DFT results

Compound, Symmetry, System, Theory, Remark, Result, experimental value
intermetallic NbCd3 (111), Pm-3m, 7.3 Å film, PBEsol, -, density of states within about 0.2 eV of the Fermi level 1.253 states/eV per atom, -
intermetallic Fe2Co2PtNi (010), Amm2, 7.3 Å film, PBEsol, -, surface energy 2.67 J/m2, -
ordered PbS0.6Se0.4, R-3m, -, LDA, doubtful: it includes the strain energy of another functional's geometry, formation energy -0.56 eV/atom, -
alpha-AuTi3 (111), -, 11.6 Å film, PBEsol, -, density of states within about 0.2 eV of the Fermi level 1.575 states/eV per atom, -
N2 Si1 Zn1 (11-20), R3m, 7.7 Å film, PET-OMat-S (machine-learned potential), -, surface energy 1.06 J/m2, -
MoPt2-type VNi2 (001), -, 7.5 Å film, MEAM (force field), -, surface energy 2.44 J/m2, -
BCT-ZnO (100), -, 5.5 Å film, r2SCAN+D3(BJ), -, ionization energy 5.45 eV, ZnO (P63mc): ionisation energy 8 eV (approximate)
magnesium telluride (MgTe), F-43m, "(110) surface, 9.2 Å film", HSE06@PBE, -, ionization energy 6.34 eV, -
CuPt-ordered InGaP2, R3m, "(11-20) surface, 8.1 Å film", PBEsol, -, electron affinity 4.01 eV, -
vanadium niobium carbide (VNbC2), P-6m2, "(11-20) surface, 8.8 Å film", PBEsol, -, work function 3.74 eV, -
lead ruthenium oxide (PbRuO4), P-421m, "(100) surface, 4.7 Å film", PBEsol, -, electron affinity 5.18 eV, -
tungsten vanadium sulfide (WVS4), P-6m2, -, PBE+D3(BJ), -, density of states within about 0.4 eV of the Fermi level 0.294 states/eV per atom; spin polarisation near the Fermi level -19.35 %; largest spin moment on one atom 0.694 μB, -